Simulation summary

formula & symmetry & system & method & remark & result \\
\hline
Ir3Ta & R-3m & - & rev-vdW-DF2 & - & density of states within about 0.4 eV of the Fermi level 0.409 states/eV per atom \\
Cl5Cs2IrO & Cmcm & (0 0 1) facet, 4.3 Å film & HISS & - & net moment 0.2 μB/atom \\
CuNb2 & I4/mcm & (1 0 1) facet, 13.3 Å film & DFT (PBEsol) & - & density of states within about 0.2 eV of the Fermi level 1.156 states/eV per atom \\
Sr2Ni4SnSb3 & P-4m2 & - & optB88-vdW & - & density of states within about 0.4 eV of the Fermi level 0.596 states/eV per atom \\
Al6AsSb5 & Cm & neutral Sb on the Al site (site 3 of 6), 48-atom cell & MN15 & doubtful & calculated widest gap near the Fermi level 1.662 eV \\
Al6Co5Fe & Cmmm & - & SevenNet-0 (machine-learned potential) & - & volume 12 Å³/atom \\
C4CrNb3 & Pm-3m & - & BEEF-vdW & - & volume 11 Å³/atom \\
Ag5In2Sn & Pmmm & - & hybrid DFT (HSE06) & - & energy of formation 0.0 eV/atom \\
Al5Si & P31m & Ge-for-Si substitution, 1 in 12 & r²SCAN+SOC & - & density of states within about 0.4 eV of the Fermi level 0.400 states/eV per atom \\
Pd2RhV2 & I4/mmm & - & DFT (LDA) & - & calculated band gap 0.0 eV \\
CIn2Ni6 & P4/mmm & N-for-C substitution, 1 in 4 & DFT (r2SCAN) & - & density of states within about 0.4 eV of the Fermi level 0.649 states/eV per atom \\
G-phase Al12Mn & - & - & PBEsol+DMFT & - & largest lasting moment of a d shell in the paramagnet 0.233 μB; largest instantaneous moment of a d shell 1.952 μB \\
Br4Cl3I & Imm2 & - & PBEsol+D3(BJ) & doubtful: it includes the strain energy of another functional's geometry & energy of formation -0.4 eV/atom \\
GaIrSc & Pnma & (0 0 1) facet, 3.7 Å film & DFT (r2SCAN) & - & density of states within about 0.2 eV of the Fermi level 0.448 states/eV per atom \\
As2S6Sn3 & P-3 & (10-11) facet, 13.2 Å film & hybrid DFT (HSE06) & - & electron affinity 3.3 eV \\
AuPtRhTi & I-4m2 & Li-for-Au substitution, 1 in 8 & DFT (PBEsol) & - & density of states within about 0.4 eV of the Fermi level 0.612 states/eV per atom \\
wolframite-type NiMoO4 & P2/c & Bi substituting for Mo, 1 in 8 & SOGGA & not the ground state & net spin moment of the cell 15.01 μB; largest spin moment on one atom 1.477 μB \\
PdTe4Ti & P-3m1 & - & DFT (PBEsol) & - & density of states within about 0.4 eV of the Fermi level 0.616 states/eV per atom \\
Ru5GeSi4 & P4/mmm & (110) surface, 6.2 Å film & N12 & doubtful: it includes the strain energy of another functional's geometry & surface energy 2.0 J/m2 \\
Co8Cu4NiPd2Pt & I4/mmm & - & EAM (force field) & doubtful: it relaxed to a cell whose proportions differ from the given one's by over 8% & volume 12 Å³/atom \\
Bi2Mg6N & Fm-3m & - & mTASK & - & density of states within about 0.2 eV of the Fermi level 0.317 states/eV per atom \\
Ag7Cr & Fm-3m & neutral Ag on the Cr site, 32-atom cell & PBEsol+DMFT & - & largest lasting moment of a d shell in the paramagnet 4.617 μB; largest instantaneous moment of a d shell 4.661 μB \\
Al4MgO8Zn & Amm2 & - & hybrid DFT (HSE06) & doubtful: it includes the strain energy of another functional's geometry & energy of mixing from MgAl2O4 and ZnAl2O4 in the Cmcm structure -0.024 meV/atom \\
La2Pt5Zn5 & Pmmm & - & DFT (r2SCAN) & - & lattice constant a 4.269 Å; lattice constant b 5.362 Å; lattice constant c 9.526 Å \\
B2PTa5 & Fmmm & - & r²SCAN+rVV10 & - & density of states within about 0.4 eV of the Fermi level 0.195 states/eV per atom \\
bixbyite In2O3 & Ia-3 & Fe substituting for In (site 1 of 2), 1 in 16 & rVV10+U & - & net spin moment of the cell 5 μB; largest spin moment on one atom 4.280 μB \\
Fe2LaSi & R-3m & (11-20) facet, 4.0 Å film & DFT (r2SCAN) & - & mean distance to the nearest neighbour 2.519 Å; distance between the film's outermost nuclei 2.122 Å; shortest distance between two atoms 2.366 Å \\
MgTiPdIn & P4mm & Co substituting for Pd, 25% Co & DFT (r2SCAN) & - & lattice constant a 3.089 Å; lattice constant c 7.514 Å; mean distance from the doped site to its 12 nearest neighbours 2.807 Å; change in volume per atom -1.168 % \\
AgBa2Ga4Ge3 & P-4m2 & neutral Ga self-interstitial, 30-atom cell, from the pure elements & DFT (PBEsol) & - & defect formation energy 1.3 eV \\
Ge3Sn & I-42d & - & DFT (PBEsol) & - & density of states within about 0.4 eV of the Fermi level 0.063 states/eV per atom \\
Hf2Co3Ge & - & (10-10) film, about 9 Å thick (on the ordered crystal's own axes), with Cu for the outermost Co & HISS & - & work function 4.3 eV \\
MgPbBr4 & P2/m & Sn substituting for Pb, 1 in 4 & DFT (LDA) & doubtful: it includes the strain energy of another functional's geometry & substitution energy 0.4 eV \\